RuFe2Ge7 (space group I4/mmm, #139) by r2SCAN -> energy of formation 0.08 eV/atom
FeGeTe3 (space group R3m, #160) by r2SCAN+rVV10 -> density 6.55 g/cm³, energy above competing phases 59 meV/atom, cohesive energy 3.33 eV/atom, states at Fermi level 0.52 per eV per atom
LiMg2Fe3O10B2 (space group Pbam, #55) by r2SCAN+U -> energy of formation -2.36 eV/atom
Ru2TiP3 (space group P212121, #19) by r2SCAN+rVV10 -> density 6.83 g/cm³, energy above competing phases 106 meV/atom, cohesive energy 5.63 eV/atom, states at Fermi level 0.75 per eV per atom
YPSe3 (space group P-1, #2) by r2SCAN+rVV10 -> calculated band gap 1.18 eV
SnTi9Si2C6 (space group R3m, #160) by r2SCAN -> volume 12.4 Å³/atom
CoGa3 (space group P42/mnm), (001) surface, no spin by r2SCAN -> surface energy 1.18 J/m2
BaAg6K4F24 (space group I4, #79) by r2SCAN -> volume 17.4 Å³/atom
CrPt2O7 (space group P-3, #147) by r2SCAN+rVV10 -> net moment 0.00 μB/atom
Al3NiGe (space group R3m, #160) by r2SCAN -> density 4.27 g/cm³, cohesive energy 4.18 eV/atom, states at Fermi level 0.181 per eV per atom
Ga4Fe (space group Im-3m, #229) by r2SCAN -> volume 17.0 Å³/atom
ZrYO2N (space group Ibca, #73) by HSE06 -> calculated band gap 3.38 eV
PbTi8HfSi2C6 (space group P3m1, #156) by r2SCAN -> calculated band gap 0.00 eV
Hg2Cu2O5 (space group P-1, #2) by r2SCAN+rVV10 -> calculated least direct gap 0.52 eV
LaCu2Au4 (space group I4/mmm) by PET-MAD, harmonic, on a structure that the potential relaxed and DFT didn't -> lowest optical phonon at Γ (negative if imaginary) by a learned potential 14 cm⁻¹, highest phonon at Γ without the LO shift by a learned potential 139 cm⁻¹, lowest phonon among the waves that double the cell (negative if imaginary) by a learned potential -14 cm⁻¹, most imaginary phonon (negative, or 0 if there is none) by a learned potential -14 cm⁻¹, top of the phonon spectrum by a learned potential 144 cm⁻¹
V3Mn2Mg10O15 (space group Cm, #8) by r2SCAN+U -> angle from collinear of the spiral's nearest spins that turn 85 °